DFT results

DFT-HSE06 gives Cs$_4$Y$_3$PaS$_8$ (space group R$\bar{3}$m) a calculated band gap of 0.00 eV.
DFT-HSE06 predicts that Na2CeO3 (space group C2/m) has a calculated band gap of 4.34 eV.
DFT-HSE06 predicts that RbC2N3 (space group P21/c) has a calculated band gap of 4.95 eV.
r2SCAN+rVV10 gives GaGeS$_3$ (space group C2/m) a calculated band gap of 1.66 eV.
DFT-HSE06 gives Rb$_2$UPuSe$_4$ (space group P2/m) a calculated band gap of 0.83 eV.
DFT-HSE06 predicts that BaAl$_2$Sb$_2$O$_7$ (space group R32) has a calculated band gap of 4.44 eV.
DFT-HSE06 predicts that SrVTeO6 (space group P312, #149) has a calculated band gap of 3.00 eV.
DFT-HSE06 gives NaCuNi$_2$F$_8$ (space group Cmmm) a calculated band gap of 1.70 eV.
DFT-HSE06 gives C$_{14}$H$_{12}$ClNO$_3$S (space group P$\bar{1}$) a calculated band gap of 4.51 eV.
DFT-HSE06 gives CsGa(SeO$_4$)$_2$ (space group P$\bar{3}$) a calculated band gap of 5.32 eV.
DFT-HSE06 gives YbYAgS3 (space group C2/m) a calculated band gap of 0.84 eV.
DFT-HSE06 predicts that EuPt2H6 (space group P4/mmm) has a calculated band gap of 0.00 eV.
DFT-r2SCAN gives Au$_5$Ga$_2$Bi$_2$ (space group P$\bar{1}$) a calculated band gap of 0.00 eV.
DFT-HSE06 predicts that In(IO3)3 (space group R-3) has a calculated band gap of 4.48 eV.
DFT-HSE06 gives KMo$_3$Se$_3$ (space group P6$_3$/m) a calculated band gap of 0.00 eV.
DFT-HSE06 gives RbCdIrCl$_6$ (space group P312) a calculated band gap of 3.84 eV.
DFT-HSE06 gives Cs2Zn3AcF12 (space group R-3m) a calculated band gap of 0.00 eV.
DFT-r2SCAN gives CsHg(CO$_3$)$_2$ (space group C2/c) a calculated band gap of 0.00 eV.
DFT-r2SCAN gives Mn$_4$Fe$_2$P$_3$ (space group Amm2) a calculated band gap of 0.00 eV.
r2SCAN+rVV10 gives Cs2Pa2USe6 (space group C2/m) a calculated band gap of 0.00 eV.
r2SCAN+U gives Ca3Ni2Si4O14 (space group C2/c) a calculated band gap of 1.20 eV.
DFT-r2SCAN gives Rh$_3$In (space group I4/mmm) a calculated band gap of 0.00 eV.
DFT-HSE06 gives Bi3AmRu4O14 (space group R-3m) a calculated band gap of 0.61 eV.
DFT-HSE06 gives Rb$_2$PbCd$_2$Te$_4$ (space group C2/m) a calculated band gap of 1.84 eV.